Calculations on the (100) surface of NiZrP₂ (space group P4/nmm) (thickness t = 3.6 Å) with AM05 (remark: doubtful: it includes the strain energy of another functional's geometry) yield a surface energy of 1.76 J/m2. Calculations on Si-site Nb (Nb_Si) in HP-clinoenstatite magnesium metasilicate (site fraction 1/8) with HSE06 (remark: doubtful: two programs disagree under PBEsol) yield a largest atomic spin magnetic moment of 0.461 μ_B. With mBEEF, we obtain for Ni substituting for Co (6-fold site) in Hf4Co7Ge6 (space group Im-3m) (1 in 14) (remark: doubtful: it includes the strain energy of another functional's geometry) a ΔE_sub of 0.12 eV. Calculations on the (0001) surface of Ir₃Rh₃Pt (space group R3̄) (thickness t = 8.8 Å) with HSE06 yield a theoretical E_gap of 0.00 eV.